DFT results

Formula & Symmetry & Method & Random-phase approximation (RPA) formation energy E$_f$ normalized per N atom [eV] \\
\hline
LaBN & Cmcm & derived from the RPA on formation and cohesion (on PBEsol's orbitals) & -3.22 \\
BeSiN$_2$ (beryllium silicon nitride) & P4$_1$2$_1$2 & derived from the RPA on formation and cohesion (on PBEsol's orbitals) & -2.57 \\